Computed values

| Compound | Symmetry | Functional | Remark | Result |
|---|---|---|---|---|
| orthorhombic strontium metaborate | Pbcn | a search for surface states (r²SCAN) | - | theoretical reach of empty surface states into the gap 0.09 eV; theoretical reach of filled surface states into the gap 0.23 eV; theoretical part of the gap that surface states fill 0.32 eV |
| monoclinic CdCu$_{2}$SSnTe$_{3}$ | Cm | a search for surface states (r²SCAN) | a learned potential puts a cut that couldn't be used 0.14 J/m² lower; a narrow gap among heavy atoms, without spin-orbit coupling | theoretical reach of empty surface states into the gap 0.00 eV; theoretical reach of filled surface states into the gap 0.00 eV |
| monoclinic Ba$_{2}$O$_{5}$U | C2/c | a search for surface states (r²SCAN) | may differ on a face or cut of like energy | theoretical reach of empty surface states into the gap 0.00 eV; theoretical reach of filled surface states into the gap 0.06 eV; theoretical part of the gap that surface states fill 0.06 eV |
| Sc2In4O9 | P-3c1 | a search for surface states (r²SCAN) | may differ on a face or cut of like energy | theoretical reach of empty surface states into the gap 0.11 eV; theoretical reach of filled surface states into the gap 0.23 eV; theoretical part of the gap that surface states fill 0.33 eV |
| monoclinic Cd$_{2}$HgTe$_{3}$ | Cc | a search for surface states (r²SCAN+rVV10) | may differ on a face or cut of like energy | theoretical reach of empty surface states into the gap 0.00 eV; theoretical reach of filled surface states into the gap 0.00 eV; theoretical part of the gap that surface states fill 0.00 eV |
| In3AlO6 | R-3 | a search for surface states (r²SCAN) | may differ on a face or cut of like energy | theoretical reach of empty surface states into the gap 0.38 eV; theoretical reach of filled surface states into the gap 0.90 eV; theoretical part of the gap that surface states fill 1.29 eV |
| Al2SbAs | I-42d | a search for surface states (r²SCAN+rVV10) | may differ on a face or cut of like energy | theoretical reach of empty surface states into the gap 0.46 eV; theoretical reach of filled surface states into the gap 0.00 eV; theoretical part of the gap that surface states fill 0.46 eV |
| fergusonite lanthanum orthoniobate | - | a search for surface states (r²SCAN) | - | theoretical reach of empty surface states into the gap 0.01 eV; theoretical reach of filled surface states into the gap 0.01 eV; theoretical part of the gap that surface states fill 0.02 eV |
| GaAlSb2 | R3m | a search for surface states (r²SCAN+rVV10) | may differ on a face or cut of like energy | theoretical reach of empty surface states into the gap 0.00 eV; theoretical reach of filled surface states into the gap 0.00 eV; theoretical part of the gap that surface states fill 0.00 eV |
| orthorhombic Ga$_{3}$InN$_{4}$ | Pmn2$_{1}$ | a search for surface states (r²SCAN+rVV10) | may differ on a face or cut of like energy | theoretical reach of empty surface states into the gap 0.18 eV; theoretical reach of filled surface states into the gap 0.09 eV; theoretical part of the gap that surface states fill 0.27 eV |
| orthorhombic copper silver sulfide | Cmcm | a search for surface states (r²SCAN) | may differ on a face or cut of like energy | theoretical reach of empty surface states into the gap 0.01 eV; theoretical reach of filled surface states into the gap 0.00 eV; theoretical part of the gap that surface states fill 0.01 eV |
| trigonal AcIPt | P-3m1 | a search for surface states (r²SCAN) | - | theoretical reach of empty surface states into the gap 0.00 eV; theoretical reach of filled surface states into the gap 0.00 eV; theoretical part of the gap that surface states fill 0.00 eV |
| BaTi2O5 | Pnma | a search for surface states (r²SCAN) | may differ on a face or cut of like energy | theoretical reach of empty surface states into the gap 0.02 eV; theoretical reach of filled surface states into the gap 0.12 eV; theoretical part of the gap that surface states fill 0.14 eV |
| orthorhombic BeGeN$_{2}$ | Pna2$_{1}$ | a search for surface states (r²SCAN) | may differ on a face or cut of like energy | theoretical reach of empty surface states into the gap 1.02 eV; theoretical reach of filled surface states into the gap 0.15 eV; theoretical part of the gap that surface states fill 1.17 eV |
| Cd2ZnSe3 | Imm2 | a search for surface states (r²SCAN+rVV10) | may differ on a face or cut of like energy | theoretical reach of empty surface states into the gap 0.00 eV; theoretical reach of filled surface states into the gap 0.09 eV; theoretical part of the gap that surface states fill 0.09 eV |
| zinc-blende aluminum monophosphide | - | a search for surface states (r²SCAN) | - | theoretical reach of empty surface states into the gap 0.41 eV; theoretical reach of filled surface states into the gap 0.00 eV; theoretical part of the gap that surface states fill 0.41 eV |
| CdP2 | Pna21 | a search for surface states (r²SCAN+rVV10) | - | theoretical reach of empty surface states into the gap 0.00 eV; theoretical reach of filled surface states into the gap 0.00 eV; theoretical part of the gap that surface states fill 0.00 eV |
| orthorhombic CaGeSr | Pnma | a search for surface states (r²SCAN) | - | theoretical reach of empty surface states into the gap 0.35 eV; theoretical reach of filled surface states into the gap 0.00 eV; theoretical part of the gap that surface states fill 0.35 eV |
| tetragonal Ag$_{2}$GeMgO$_{4}$ | I-4 | a search for surface states (r²SCAN+rVV10) | a learned potential puts a cut that couldn't be used 0.09 J/m² lower | theoretical reach of empty surface states into the gap 0.00 eV; theoretical reach of filled surface states into the gap 0.40 eV; theoretical part of the gap that surface states fill 0.40 eV |
| monoclinic Al$_{2}$GaP$_{3}$ | Cc | a search for surface states (r²SCAN) | may differ on a face or cut of like energy | theoretical reach of empty surface states into the gap 0.52 eV; theoretical reach of filled surface states into the gap 0.00 eV; theoretical part of the gap that surface states fill 0.52 eV |
| orthorhombic BeCdS$_{2}$ | Pna2$_{1}$ | a search for surface states (r²SCAN) | may differ on a face or cut of like energy | theoretical reach of empty surface states into the gap 0.00 eV; theoretical reach of filled surface states into the gap 0.00 eV; theoretical part of the gap that surface states fill 0.00 eV |
| tetragonal Ga$_{2}$GeN$_{4}$Zn | I-42m | a search for surface states (r²SCAN) | may differ on a face or cut of like energy | theoretical reach of empty surface states into the gap 0.06 eV; theoretical reach of filled surface states into the gap 0.20 eV; theoretical part of the gap that surface states fill 0.26 eV |
| Cu2InBSe4 | I-4 | a search for surface states (r²SCAN) | - | theoretical reach of empty surface states into the gap 0.00 eV; theoretical reach of filled surface states into the gap 0.00 eV; theoretical part of the gap that surface states fill 0.00 eV |
| triclinic calcium pyrovanadate | P-1 | a search for surface states (r²SCAN) | may differ on a face or cut of like energy | theoretical reach of empty surface states into the gap 0.05 eV; theoretical reach of filled surface states into the gap 0.24 eV; theoretical part of the gap that surface states fill 0.29 eV |
| monoclinic Cd$_{2}$Cl$_{2}$P | P2$_{1}$/c | a search for surface states (r²SCAN+rVV10) | may differ on a face or cut of like energy | theoretical reach of empty surface states into the gap 0.00 eV; theoretical reach of filled surface states into the gap 0.27 eV; theoretical part of the gap that surface states fill 0.27 eV |
| orthorhombic Ag$_{2}$SeSiTe$_{2}$ | Cmc2$_{1}$ | a search for surface states (r²SCAN+rVV10) | - | theoretical reach of empty surface states into the gap 0.00 eV; theoretical reach of filled surface states into the gap 0.00 eV; theoretical part of the gap that surface states fill 0.00 eV |
| K2NiF4-type distrontium titanate | - | a search for surface states (r²SCAN) | - | theoretical reach of empty surface states into the gap 0.11 eV; theoretical reach of filled surface states into the gap 0.00 eV; theoretical part of the gap that surface states fill 0.11 eV |
| monoclinic Ag$_{2}$GeHgSe$_{2}$Te$_{2}$ | C2 | a search for surface states (r²SCAN+rVV10) | may differ on a face or cut of like energy; a narrow gap among heavy atoms, without spin-orbit coupling | theoretical reach of empty surface states into the gap 0.00 eV; theoretical reach of filled surface states into the gap 0.00 eV; theoretical part of the gap that surface states fill 0.00 eV |
| orthorhombic HgSSe$_{2}$Zn$_{2}$ | Cmc2$_{1}$ | a search for surface states (r²SCAN+rVV10) | may differ on a face or cut of like energy | theoretical reach of empty surface states into the gap 0.00 eV; theoretical reach of filled surface states into the gap 0.00 eV; theoretical part of the gap that surface states fill 0.00 eV |
| half-Heusler TiNiSn | F-43m | a search for surface states (r²SCAN) | - | theoretical reach of empty surface states into the gap 0.06 eV; theoretical reach of filled surface states into the gap 0.02 eV; theoretical part of the gap that surface states fill 0.08 eV |
| CdAl4As4Se | R3m | a search for surface states (r²SCAN+rVV10) | may differ on a face or cut of like energy | theoretical reach of empty surface states into the gap 0.43 eV; theoretical reach of filled surface states into the gap 0.00 eV; theoretical part of the gap that surface states fill 0.43 eV |
| rhombohedral CaHfN$_{2}$ | R-3m | a search for surface states (r²SCAN) | - | theoretical reach of empty surface states into the gap 0.00 eV; theoretical reach of filled surface states into the gap 0.06 eV; theoretical part of the gap that surface states fill 0.06 eV |